Crystal & Space group & System & Functional & Remark & Combined area of the spin-up and spin-down Fermi surfaces [Å⁻²] & Average Fermi velocity [×10⁵ m/s] & Density of states at the Fermi level [states/(eV atom)] \\
\hline
CaNiN (calcium nickel nitride) & P4_2/mmc & - & r2SCAN & not checked against measurements & 21.9 & 4.69 & 0.426 \\
Cu-Au-Sn compound CuAuSn & I4/mmm & - & RPBE & not checked against measurements & 27.8 & 10.9 & 0.324 \\
9R metallic lithium & R-3m & - & r2SCAN with spin–orbit coupling & not checked against measurements & 31.2 & 9.16 & 0.472 \\
AlB2-type scandium diboride & - & - & r2SCAN with spin–orbit coupling & not checked against measurements & 28.9 & 6.71 & 0.282 \\
Heusler Pd2ZrAl & Fm-3m & - & TASK & not checked against measurements; the lattice has imaginary phonons at 295 K in one or more functionals & 28.1 & 5.42 & 0.583 \\
Sc-Cu compound ScCu2 & I4/mmm & - & r2SCAN & not checked against measurements & 21.9 & 6.30 & 0.366 \\
A15 Mo3Ge & - & - & RPBE & not checked against measurements & 31.7 & 5.95 & 0.524 \\
YNi2Ge2 & I4/mmm & - & r2SCAN with spin–orbit coupling & not checked against measurements & 27.2 & 5.45 & 0.597 \\
Au-In-Ga compound Au2InGa2 & P6_3/mmc & - & r2SCAN & not checked against measurements & 24.9 & 10.9 & 0.321 \\
Li-Pt compound LiPt & P-6m2 & - & HSE06 & not checked against measurements & 31.8 & 11.4 & 0.246 \\
hexagonal Laves phase ScRu2 & - & - & LAK & not checked against measurements & 29.7 & 3.48 & 1.02 \\
Hf-Ni-Sn compound Hf2Ni2Sn & P4/mbm & - & HSE06 & not checked against measurements; the lattice has imaginary phonons at 295 K in one or more functionals & 17.0 & 6.57 & 0.280 \\
Cu3Al & Pmmn & with the a axis shorter than b & r2SCAN & not checked against measurements & 39.7 & 10.5 & 0.309 \\
hexagonal ReB2 & P63/mmc & - & r2SCAN & not checked against measurements & 27.6 & 8.66 & 0.200 \\
TiB (titanium monoboride) & Pnma & - & r2SCAN & not checked against measurements & 29.1 & 4.30 & 0.455 \\
fully lithiated graphite (LiC6) & - & - & RPBE & not checked against measurements & 23.8 & 8.06 & 0.184 \\
FeB-type TiSi & Pnma & - & HSE06 & not checked against measurements & 8.81 & 4.83 & 0.173 \\
YNi2Si2 & I4/mmm & - & r2SCAN with spin–orbit coupling & not checked against measurements & 29.4 & 5.41 & 0.626 \\
ScGe (scandium monogermanide) & Cmcm & - & HSE06 & not checked against measurements & 19.2 & 6.24 & 0.377 \\
niobium tin carbide MAX phase & - & - & HSE06 & not checked against measurements & 25.9 & 8.12 & 0.341 \\
D022 NbPd3 & I4/mmm & - & HSE06 & not checked against measurements & 20.8 & 6.89 & 0.319 \\
lutetium nickel silicide LuNi2Si2 & I4/mmm & - & PBEsol & not checked against measurements & 32.2 & 5.16 & 0.660 \\
calcium palladium phosphide CaPd2P2 & I4/mmm & - & r2SCAN with spin–orbit coupling & not checked against measurements & 23.0 & 6.92 & 0.350 \\
Ni2B (dinickel boride) & I4/mcm & - & TASK & not checked against measurements & 39.7 & 4.35 & 0.533 \\
Mg-Cu-In compound MgCu4In & F-43m & - & r2SCAN & not checked against measurements & 35.5 & 8.32 & 0.435 \\
tantalum aluminum carbide Ta3AlC2 & P6_3/mmc & - & r2SCAN & not checked against measurements & 3.90 & 4.92 & 0.0666 \\
ordered Mg0.5Zn0.5Ag & Fm-3m & - & r2SCAN with spin–orbit coupling & not checked against measurements & 34.5 & 14.3 & 0.252 \\
Pd2In3 & P-3m1 & - & LAK & not checked against measurements & 20.4 & 10.5 & 0.256 \\
LiRhGa2 & Fm-3m & - & LAK & not checked against measurements & 37.0 & 9.77 & 0.330 \\
D022 HfGa3 & I4/mmm & - & RPBE & not checked against measurements & 20.0 & 8.60 & 0.272 \\
Y-Au compound YAu2 & I4/mmm & - & PBEsol & not checked against measurements & 19.7 & 7.50 & 0.363 \\
B2 PdAl & Pm-3m & - & r2SCAN with spin–orbit coupling & not checked against measurements & 37.5 & 11.3 & 0.296 \\